{"formula": "amorphous InGaZnO4 of low density (4.75 g/cm³)", "case": "Ga atom (bonded to 4 O at 1.79 to 1.86 Å), defect-free, quenched sample 7", "xc": "HSE06 on r2SCAN geometries", "remark": "such values missed their lab check; a learned potential made the glass", "quadrupole coupling C_Q of ⁷¹Ga [MHz]": -9.4}
{"formula": "amorphous SiO2 with 4.1 Si-CH3 per nm²", "case": "etch step (*O)3Si(CH3) + HF(g) → (*O)3SiF + CH4(g) (HF replacing CH3), four-coordinate silicon site, initial bond distances 1.62, 1.64 and 1.67 Å to oxygen and 1.85 Å to carbon, 1.45 nm² cell", "xc": "ωB97M-V//r2SCAN+rVV10", "remark": "not checked against measurements; may include the release of crowding strain; one patch of a glass that a learned potential made; one site of one small amorphous model", "reaction energy (from the separated reactants to the separated products) [eV]": -1.64, "reaction energy (from the separated reactants to the adsorbed products, before desorption) [eV]": -1.84, "desorption energy of the gaseous product [eV]": 0.21}